AlPS4 (I222), hole-type charge carriers
functional: r²SCAN with spin–orbit coupling
Seebeck coefficient at 300 K and a carrier concentration of 1e+18 cm⁻³: 641 μV K⁻¹
Seebeck coefficient at 300 K and a carrier concentration of 1e+19 cm⁻³: 444 μV K⁻¹
Seebeck coefficient at 300 K and a carrier concentration of 1e+20 cm⁻³: 251 μV K⁻¹
Seebeck coefficient at 300 K and a carrier concentration of 1e+21 cm⁻³: 91 μV K⁻¹

K2GeAs2 (Ibam), hole-type charge carriers
functional: HSE06 with spin–orbit coupling
Seebeck coefficient at 300 K and a carrier concentration of 1e+18 cm⁻³: 566 μV K⁻¹
Seebeck coefficient at 300 K and a carrier concentration of 1e+19 cm⁻³: 369 μV K⁻¹
Seebeck coefficient at 300 K and a carrier concentration of 1e+20 cm⁻³: 188 μV K⁻¹
Seebeck coefficient at 300 K and a carrier concentration of 1e+21 cm⁻³: 69 μV K⁻¹

PbSbF7 (P-1), holes
functional: r²SCAN with spin–orbit coupling
remark: The holes are so heavy that they may hop rather than move in bands, which the calculation assumes
Seebeck coefficient at 300 K and a carrier concentration of 1e+18 cm⁻³: 675 μV K⁻¹
Seebeck coefficient at 300 K and a carrier concentration of 1e+19 cm⁻³: 477 μV K⁻¹
Seebeck coefficient at 300 K and a carrier concentration of 1e+20 cm⁻³: 282 μV K⁻¹
Seebeck coefficient at 300 K and a carrier concentration of 1e+21 cm⁻³: 106 μV K⁻¹

yttrium iridium oxide (Y3IrO6) (R-3), conduction electrons
functional: r²SCAN with spin–orbit coupling
remark: The electrons are so heavy that they may hop rather than move in bands, which the calculation assumes
Seebeck coefficient at 300 K and a carrier concentration of 1e+18 cm⁻³: -767 μV K⁻¹
Seebeck coefficient at 300 K and a carrier concentration of 1e+19 cm⁻³: -568 μV K⁻¹
Seebeck coefficient at 300 K and a carrier concentration of 1e+20 cm⁻³: -370 μV K⁻¹
Seebeck coefficient at 300 K and a carrier concentration of 1e+21 cm⁻³: -170 μV K⁻¹

sodium calcium tantalum oxide (Na3Ca2TaO6) (Fddd), hole-type charge carriers
functional: HSE06 with spin–orbit coupling
Seebeck coefficient at 300 K and a carrier concentration of 1e+18 cm⁻³: 754 μV K⁻¹
Seebeck coefficient at 300 K and a carrier concentration of 1e+19 cm⁻³: 556 μV K⁻¹
Seebeck coefficient at 300 K and a carrier concentration of 1e+20 cm⁻³: 359 μV K⁻¹
Seebeck coefficient at 300 K and a carrier concentration of 1e+21 cm⁻³: 172 μV K⁻¹

ZnAl2SeS3 (P1), conduction electrons
functional: r²SCAN with spin–orbit coupling
Seebeck coefficient at 300 K and a carrier concentration of 1e+18 cm⁻³: -389 μV K⁻¹
Seebeck coefficient at 300 K and a carrier concentration of 1e+19 cm⁻³: -203 μV K⁻¹
Seebeck coefficient at 300 K and a carrier concentration of 1e+20 cm⁻³: -94 μV K⁻¹
Seebeck coefficient at 300 K and a carrier concentration of 1e+21 cm⁻³: -35 μV K⁻¹

Cu2ZrSe3 (C2/m), holes
functional: r²SCAN with spin–orbit coupling
remark: The undoped crystal's own electrons and holes change the coefficient by 10 μV/K or more up to 10¹⁸ per cm³ at 600 K and up to 10¹⁹ at 900 K, and the second set's often at heavier doping and lower temperature too. Those values, of which some even have their sign reversed, hang on the gap, and on giving electrons and holes the same relaxation time. r2SCAN usually makes a gap too narrow. HSE06 gives these bands a gap of 1.01 eV
Seebeck coefficient at 300 K and a carrier concentration of 1e+18 cm⁻³: 461 μV K⁻¹
Seebeck coefficient at 300 K and a carrier concentration of 1e+19 cm⁻³: 270 μV K⁻¹
Seebeck coefficient at 300 K and a carrier concentration of 1e+20 cm⁻³: 125 μV K⁻¹
Seebeck coefficient at 300 K and a carrier concentration of 1e+21 cm⁻³: 76 μV K⁻¹

silver vanadium fluoride (AgVF6) (P42/mcm), conduction electrons
functional: r²SCAN with spin–orbit coupling
remark: The undoped crystal's own electrons and holes change the coefficient by 10 μV/K or more up to 10¹⁹ per cm³ at 900 K, and the second set's often at heavier doping and lower temperature too. Those values, of which some even have their sign reversed, hang on the gap, and on giving electrons and holes the same relaxation time. r2SCAN usually makes a gap too narrow. HSE06 gives these bands a gap of 2.40 eV; The electrons are so heavy that they may hop rather than move in bands, which the calculation assumes
Seebeck coefficient at 300 K and a carrier concentration of 1e+18 cm⁻³: -836 μV K⁻¹
Seebeck coefficient at 300 K and a carrier concentration of 1e+19 cm⁻³: -638 μV K⁻¹
Seebeck coefficient at 300 K and a carrier concentration of 1e+20 cm⁻³: -440 μV K⁻¹
Seebeck coefficient at 300 K and a carrier concentration of 1e+21 cm⁻³: -244 μV K⁻¹

ZnGeSe2 (P3m1), electrons
functional: r²SCAN with spin–orbit coupling
Seebeck coefficient at 300 K and a carrier concentration of 1e+18 cm⁻³: -418 μV K⁻¹
Seebeck coefficient at 300 K and a carrier concentration of 1e+19 cm⁻³: -228 μV K⁻¹
Seebeck coefficient at 300 K and a carrier concentration of 1e+20 cm⁻³: -106 μV K⁻¹
Seebeck coefficient at 300 K and a carrier concentration of 1e+21 cm⁻³: -50 μV K⁻¹

Pb2Ti3O8 (C2/m), electrons
functional: HSE06 with spin–orbit coupling
Seebeck coefficient at 300 K and a carrier concentration of 1e+18 cm⁻³: -536 μV K⁻¹
Seebeck coefficient at 300 K and a carrier concentration of 1e+19 cm⁻³: -340 μV K⁻¹
Seebeck coefficient at 300 K and a carrier concentration of 1e+20 cm⁻³: -160 μV K⁻¹
Seebeck coefficient at 300 K and a carrier concentration of 1e+21 cm⁻³: -67 μV K⁻¹

HgAl2Te4 (I-4), electrons
functional: HSE06 with spin–orbit coupling
Seebeck coefficient at 300 K and a carrier concentration of 1e+18 cm⁻³: -426 μV K⁻¹
Seebeck coefficient at 300 K and a carrier concentration of 1e+19 cm⁻³: -236 μV K⁻¹
Seebeck coefficient at 300 K and a carrier concentration of 1e+20 cm⁻³: -88 μV K⁻¹
Seebeck coefficient at 300 K and a carrier concentration of 1e+21 cm⁻³: -22 μV K⁻¹

calcium bismuth telluride (CaBi2Te4) (R-3m), conduction electrons
functional: r²SCAN with spin–orbit coupling
remark: The undoped crystal's own electrons and holes change the coefficient by 10 μV/K or more up to 10¹⁸ per cm³ at 300 K, up to 10¹⁹ at 600 K and up to 10¹⁹ at 900 K, and the second set's often at heavier doping and lower temperature too. Those values hang on the gap, and on giving electrons and holes the same relaxation time. r2SCAN usually makes a gap too narrow. HSE06 gives these bands a gap of 0.16 eV
Seebeck coefficient at 300 K and a carrier concentration of 1e+18 cm⁻³: -163 μV K⁻¹
Seebeck coefficient at 300 K and a carrier concentration of 1e+19 cm⁻³: -86 μV K⁻¹
Seebeck coefficient at 300 K and a carrier concentration of 1e+20 cm⁻³: -38 μV K⁻¹

SrAlGeF (P4/nmm), hole-type charge carriers
functional: r²SCAN with spin–orbit coupling
remark: The undoped crystal's own electrons and holes change the coefficient by 10 μV/K or more up to 10²⁰ per cm³ at 300 K, up to 10²⁰ at 600 K and up to 10²¹ at 900 K, and the second set's often at heavier doping and lower temperature too. Those values hang on the overlap, and on giving electrons and holes the same relaxation time. r2SCAN can close a real gap. HSE06 gives these bands no gap
Seebeck coefficient at 300 K and a carrier concentration of 1e+18 cm⁻³: 43 μV K⁻¹
Seebeck coefficient at 300 K and a carrier concentration of 1e+19 cm⁻³: 47 μV K⁻¹
Seebeck coefficient at 300 K and a carrier concentration of 1e+20 cm⁻³: 77 μV K⁻¹
Seebeck coefficient at 300 K and a carrier concentration of 1e+21 cm⁻³: 40 μV K⁻¹

magnesium hafnium nitride (MgHfN2) (R-3m), conduction electrons
functional: r²SCAN with spin–orbit coupling
Seebeck coefficient at 300 K and a carrier concentration of 1e+18 cm⁻³: -491 μV K⁻¹
Seebeck coefficient at 300 K and a carrier concentration of 1e+19 cm⁻³: -295 μV K⁻¹
Seebeck coefficient at 300 K and a carrier concentration of 1e+20 cm⁻³: -122 μV K⁻¹
Seebeck coefficient at 300 K and a carrier concentration of 1e+21 cm⁻³: -31 μV K⁻¹

dreyerite (BiVO4), conduction electrons
functional: HSE06 with spin–orbit coupling
Seebeck coefficient at 300 K and a carrier concentration of 1e+18 cm⁻³: -668 μV K⁻¹
Seebeck coefficient at 300 K and a carrier concentration of 1e+19 cm⁻³: -470 μV K⁻¹
Seebeck coefficient at 300 K and a carrier concentration of 1e+20 cm⁻³: -275 μV K⁻¹
Seebeck coefficient at 300 K and a carrier concentration of 1e+21 cm⁻³: -100 μV K⁻¹

Rb2PdI2Br4 (I4/mmm), conduction electrons
functional: r²SCAN with spin–orbit coupling
remark: The undoped crystal's own electrons and holes change the coefficient by 10 μV/K or more up to 10¹⁹ per cm³ at 600 K and up to 10¹⁹ at 900 K, and the second set's often at heavier doping and lower temperature too. Those values hang on the gap, and on giving electrons and holes the same relaxation time. r2SCAN usually makes a gap too narrow. HSE06 gives these bands a gap of 0.85 eV
Seebeck coefficient at 300 K and a carrier concentration of 1e+18 cm⁻³: -392 μV K⁻¹
Seebeck coefficient at 300 K and a carrier concentration of 1e+19 cm⁻³: -206 μV K⁻¹
Seebeck coefficient at 300 K and a carrier concentration of 1e+20 cm⁻³: -81 μV K⁻¹
Seebeck coefficient at 300 K and a carrier concentration of 1e+21 cm⁻³: -22 μV K⁻¹